Computed values

Formula  Space group  System  Functional  Remark  Result
the reaction NbCl2* + H* → NbCl* + HCl* on Si-terminated NbSi2(10-12)  -  -  harmonic transition-state theory on rev-vdW-DF2  this method missed its lab check on barriers  log10 of the backward rate constant in site⁻¹ s⁻¹ at 300 °C and unit coverages 11.1
(Mg, Ti)-codoped w-GaN with Mg on 4.17% and Ti on 4.17% of cation sites  -  0 GPa, Ga44Mg2Ti2N48 quasirandom supercell, single configuration  r2SCAN+rVV10  this method missed its lab check  ion-clamped dielectric constant perpendicular to c 5.48; high-frequency dielectric constant parallel to the c axis 5.66
clean TiN(100) surface  -  tricarbonyl(1,3-cyclohexadiene)ruthenium adsorbed on a full inhibitor layer of acetic acid (bound by AcOH → C2H3O2* + ½ H2; 5.6 per nm²), less one molecule per cell,, surface cell area 1.78 nm²  r2SCAN+rVV10  not checked against measurements  molecular adsorption energy, E(surface + molecule) − E(surface) − E(molecule) -1.25 eV
H-terminated Si(001)-(2×1) under +3.0% in-plane strain  -  reaction PH3(g) + H* → PH2* + H2(g) (exchange with a surface group; the two bonds swap partners) at a surface Si atom, 2.51 nm² supercell  transition-state theory on HSE06-D3(BJ)//r2SCAN+rVV10  not checked against measurements  log10 of the rate coefficient in s⁻¹ for crossing the barrier out of the adsorbed state at 800 °C 2.2
a-SiO2 (4.1 OH/nm²)  -  RuO4 adsorbed on a full inhibitor layer of benzotriazole (bound by benzotriazole + OH* → C6H4N3* + H2O; 2.1 per nm²), surface cell area 1.45 nm²  transition-state theory on rev-vdW-DF2//r2SCAN+rVV10  not checked against measurements; one patch of a glass that a learned potential made; the slab has a lower form; with estimated vibrations  Ea(molecular desorption, 250 °C) in the Arrhenius rate law 0.39 eV; log10 of the molecular desorption rate constant in s⁻¹ at 150 °C 10.7; log10 of the molecular desorption rate constant in s⁻¹ at 250 °C 11.6; log10 of the molecular desorption rate constant in s⁻¹ at 350 °C 12.2
amorphous HfO2 on amorphous InGaZn4O7  -  Hf atom (bonded to 7 O at 2.04 to 2.63 Å; 3.1 Å into the amorphous HfO2 from the interface) in a stack  PBEsol ΔSCF on HSE06 geometries  atoms' shifts narrowly missed their lab check; one small model of the interface; the frozen core made Hf's shifts 21% too large in test molecules  Hf 4f core-level shift with respect to the mean binding energy in the a-HfO2 interior -0.15 eV; initial-state ΔBE(Hf 4f) vs. mean line in the a-HfO2 interior -0.13 eV; core-hole screening contribution to the Hf 4f shift with respect to the average line in the interior of the amorphous HfO2 -0.02 eV
hydrogenated amorphous silicon carbonitride (a-SiCN:H, 39 at.% H, Si36N22C28H54 cell)  -  reaction Si-C + H2S → Si-SH + H-C of one molecule with one Si-C bond, for one representative 1.84 Å Si–C bond, attacked Si coordinated by 2 N and 2 C, leaving C by 2 H and 2 Si, at 106°, 113° and 114° to the breaking bond  PBE0-D3(BJ) on r2SCAN+rVV10 geometries  the same calculation in r2SCAN+rVV10 missed its lab check on reaction energies; the glass is a bond-switching model  reaction energy ΔE referenced to the isolated molecule and the bare glass, negative if favorable 0.51 eV
V_O defect in amorphous Ga2O3  -  180-atom model no. 1  DD-PBE0 + transition-state theory with r2SCAN prefactors  a learned potential made the glass; not checked against measurements; the highest saddle's energy is only estimated  log10 D_eff [cm²/s] (T = 100 °C, EF = CBM, trapping at q = 0) -49.1; log10 D_eff [cm²/s] (T = 200 °C, EF = CBM, trapping at q = 0) -38.8; log10 D_eff [cm²/s] (T = 300 °C, EF = CBM, trapping at q = 0) -32.1; log10 D_eff [cm²/s] (T = 400 °C, EF = CBM, trapping at q = 0) -27.4
bare Ta(110)  -  reaction RuCp2 → Ru(C5H5)* + C5H5* (dissociative adsorption), 1.23 nm² cell  r2SCAN+rVV10  not checked against measurements  energy change on going from the separated reactants to the product -5.09 eV; best-site reaction energy, separated reactants to product (best of the sites found) -5.26 eV
adsorbed layer of C atoms on Al-terminated Al3Ti(110)  -  supercell area of 1.4 nm²  rev-vdW-DF2  not checked against measurements; the surface itself rearranges; may be far too high, as forms that rebuild the surface were set aside  mean formation energy per adsorbate at 11.4 per nm², against CH4(g) and H2(g) 1.69 eV
monoclinic (P21/c) Hf0.5Zr0.5O2 with S on 3.12% of the anion sites  -  0 GPa, Hf16Zr16O62S2 quasirandom supercell, single configuration  r2SCAN+rVV10  -  effective coordination number of S 3.6; mean interatomic distance from S to its bonded neighbors 2.526 Å
gas-phase dissociation SiH2(OMe2)⁺ → SiH2 + Me2O⁺  -  -  ωB97M-V//ωB97X-D3(BJ)  not checked against measurements  dissociation energy at 0 K 3.63 eV
H-covered Si(001)-(2×1) with one Sb atom as the other half of the first atom's dimer  -  reaction H* + H* → H2(g) (recombinative desorption) at neighbouring atoms of two dimers in one row (Si-H and Si-H), H-free Sb, 2.36 nm² cell  transition-state theory on RPBE//r2SCAN+rVV10  r2SCAN+rVV10 missed its lab check on barriers  log10(k/s⁻¹) at 400 °C -1.7; log10(k/s⁻¹) at 600 °C 2.0; log10(k/s⁻¹) at 800 °C 4.3; log10(k/s⁻¹) at 1000 °C 5.8
neutral S atom interacting with a neutral Sr atom in vacuum  -  lowest electronic state found, head-on collision, vs. center-of-mass energy  scalar-relativistic Hartree-Fock  not checked against measurements  distance of closest approach at 1000 eV 0.530 Å; distance of closest approach at 3000 eV 0.3542 Å
a free-standing (111) film of 5 cation layers cut from non-polar orthorhombic (Pbcn) ZrO2  -  indexed on a 5.0 × 5.6 × 5.2 Å cell, with 4 H2O taken up on each face per 48 Å² cell  r2SCAN on r2SCAN+rVV10 geometries  not checked against measurements  parent-crystal ΔE vs. bulk monoclinic (P21/c) 125.9 meV per cation
O atom loss from gaseous POF2 to form PF2  -  -  r2SCAN-D4//ωB97X-D3(BJ)  not checked against measurements  bond dissociation energy (BDE) at 0 K 5.32 eV
amorphous InGaZnO4 of low density (5.24 g/cm³)  -  In atom (bonded to 4 O; to 5 O without the defect; 2.39 Å from the defect) at an O vacancy (charge +2; the missing O was bonded to 2 In and 2 Zn; nearest metals In at 2.4 Å, Zn at 2.4 Å, Zn at 2.5 Å, In at 2.7 Å and Ga at 3.4 Å)  HSE06 on r2SCAN geometries  such values missed their lab check, which had only other elements; a learned potential made the glass  ¹¹⁵In NMR quadrupolar coupling parameter C_Q -269 MHz
TiSi2(001) (Strukturbericht C54, clean surface)  -  C atom (bonded to H, C and N) of intact adsorbed pyridine, coverage 0.64 × 10¹⁴ cm⁻²  r2SCAN on r2SCAN+rVV10 geometries  the thin slab distorts; the surface is metastable, as it has a lower form  C Bader charge (ground state) 0.31 e; C Bader charge (core-hole state, incl. hole charge) -0.88 e; Bader electrons gained by the adsorbate upon core-hole creation (overestimates the charge transfer) 0.97
N-doped SiGe (F-43m, 8.7×10²⁰ cm⁻³, 3.7% of Ge sites substituted)  -  ordered alloy, neutral dopants in a periodic supercell, undoped r2SCAN lattice parameters, 3m site symmetry, without SOC  r2SCAN  not checked against measurements; another form is close in energy, and other methods may prefer it  fraction of the conduction band edge state on nitrogen 2.6 %; conduction band edge spin splitting (minority minus majority) 0.128 eV
NH3/Mo(110)  -  -  r2SCAN+rVV10//rev-vdW-DF2  the same calculation in rev-vdW-DF2 missed its lab check on binding energies  Gibbs free energy change on adsorption (harmonic) at 200 °C and 10 Pa -0.09 eV; Gibbs free energy change on adsorption (harmonic) at 300 °C and 10 Pa 0.13 eV; Gibbs free energy change on adsorption (harmonic) at 400 °C and 10 Pa 0.34 eV
zinc-blende gallium(III) antimonide  -  B replacing Ga (BGa), charge state q = 0  r2SCAN  -  d(B–Sb) for the 4 closest Sb atoms 2.37 Å; radial force constant kr between B and each of its 4 nearest Sb neighbours 4.2 eV/Å²
a-Al2O3 (7.2 OH/nm²)  -  H2 adsorbed on a full inhibitor layer of methanethiol (bound by MeSH + OH* → CH3S* + H2O; 4.5 per nm²), surface cell area 1.11 nm²  r2SCAN+rVV10  one patch of a glass that a learned potential made; the slab has a lower form  shortest distance from the molecule's H to the surface's S 2.99 Å; Bader charge of the adsorbate -0.01 e
the gas-phase dissociative ionization e⁻ + MoF3Cl3 → MoF2Cl3⁺ + F + 2 e⁻  -  -  B2GP-PLYP-D3(BJ)//ωB97X-D3(BJ)  not checked against measurements  thermochemical threshold at 0 K 12.30 eV
cubic copper  Fm-3m, #225  freestanding 1.24 nm thick membrane with (111) surface orientation, made, 6-layer slab  r2SCAN  -  separation of atomic planes 1 and 2 from the top after relaxation 2.052 Å; separation of atomic planes 2 and 3 from the top after relaxation 2.062 Å; separation of atomic planes 3 and 4 from the top after relaxation 2.066 Å
neutral Ca atom interacting with a neutral Ge atom in vacuum  -  lowest-energy spin-unrestricted solution found  scalar-relativistic r2SCAN  spin-contaminated, so the true ground state's may differ  number of excess majority-spin electrons at a distance of 0.25 Å 2; number of excess majority-spin electrons at a distance of 2.2 Å 2; number of excess majority-spin electrons at a distance of 2.4 Å 2
4H-SiC (P63mc) with Ga on 1.56% of the Si sites (7.6×10²⁰ cm⁻³)  -  periodic array of neutral dopants, site beside 4 C (hexagonal), at the undoped r2SCAN lattice, site symmetry 3m, no spin-orbit coupling  LAK on r2SCAN geometries  not checked against measurements; another form is close in energy, and other methods may prefer it  Fermi level penetration into the valence band (rigid bands of the pure host, same hole density) 0.137 eV; N(EF) of the undoped host with rigid bands at the same hole concentration 8.4e+21 per eV per cm³
As in place of one Ni atom 3.8 Å below the Si-terminated NiSi2(111) surface  -  -  rev-vdW-DF2  this method missed its lab check on pure metals  formation energy of substitutional As on the Ni site relative to AsH3(g) − 3/2 H2(g) and ferromagnetic Ni(s) 3.27 eV
EI fragmentation of gaseous Ge(CF3) to Ge⁺ (Ge(CF3) + e⁻ → Ge⁺ + CF3 + 2e⁻)  -  -  PBE0-D3(BJ)//ωB97X-D3(BJ)  not checked against measurements  thermochemical threshold at 0 K 10.30 eV
the reaction SiFCH3* → CH3* + SiF* on Si-terminated MnP-type RhSi(011) (axes b < a < c)  -  -  RPBE//rev-vdW-DF2  -  forward barrier Ea,fwd, referenced to the adsorbed reactant 0.90 eV
amorphous In-Ga-Zn oxide (In:Ga:Zn = 2:1:1)  -  O atom (bonded to 1 In, 1 Ga and 2 Zn; 3.04 Å from the defect) at an O vacancy holding two H (charge 0; as two H on metals; the missing O was bonded to 1 In, 1 Ga and 1 Zn; nearest metals Zn at 1.5 Å, Ga at 2.0 Å, In at 2.2 Å, Ga at 2.8 Å and Zn at 3.7 Å)  r2SCAN  not checked against measurements; a learned potential made the glass; with the core hole its sign may differ  O 1s binding energy shift in the initial-state approximation, relative to the O mean in the pristine film -0.24 eV; O 1s BE shift (initial state only, same atom, defective minus pristine) 0.10 eV
aqueous-phase Si–N bond breaking by NH3 in silicon nitride modeled by the Si(NH2)3-N(SiH3)2 cluster  -  microsolvated by 3 extra waters, 1 mol/L etchant, associative route  ωB97M-V/C-PCM//B3LYP-D4  this method missed its lab check  ΔG of the reactant complex vs. separated reactants (25 °C) 30.3 kJ/mol; ΔG_TS1 referenced to the separate reactants (Si–O bond making and H transfer, T = 25 °C) 101.7 kJ/mol; Gibbs free energy of the first intermediate (adduct) relative to the separated reactants at 25 °C 15.2 kJ/mol; relative Gibbs energy of the adduct INT2 (25 °C, separated reactants as zero) 77.4 kJ/mol; ΔG(TS3, Si–N cleavage + H transfer) vs. separated reactants at 25 °C 131.3 kJ/mol; Gibbs free energy change from the separated reactants to the product complex at 25 °C 40.5 kJ/mol
amorphous 1:3:2 indium-gallium-zinc oxide  -  Zn atom (bonded to 4 O; 2.45 Å from the defect) at interstitial H (charge +1; as a hydroxyl; nearest metals Zn at 2.4 Å, Zn at 2.5 Å, In at 2.6 Å, Ga at 2.6 Å and In at 2.7 Å)  r2SCAN  such values missed their lab check; a learned potential made the glass  ⁶⁷Zn quadrupolar coupling constant C_Q 27.9 MHz; quadrupolar asymmetry parameter ηQ 0.19